crystal, symmetry, functional, formation energy [eV/atom]
Al2 Cd1 Ge1 P4, "I4̄2m, tetragonal", r2SCAN, -0.45
magnesium indium selenide (MgIn₂Se₄), "R3̄m, rhombohedral", r2SCAN+rVV10, -0.91
Bi1 H1 La4 O3 Te1, "Pmm2, orthorhombic", HSE06, -2.52
Cu1 Li1 Sc2, "F4̄3m, cubic", r2SCAN, 0.17
O10 Po2 Ti3, "C2/c, monoclinic", r2SCAN, -2.42
Nb1 Os4 Rh1 Sc4, "P4/m, tetragonal", r2SCAN, -0.60
ordered GeSe₀.₅S₀.₅, "Pmc2₁, orthorhombic", r2SCAN+rVV10, -0.24
Ba1 Mg1 Nd1 O6 Ta1, "P2₁, monoclinic", r2SCAN, -3.35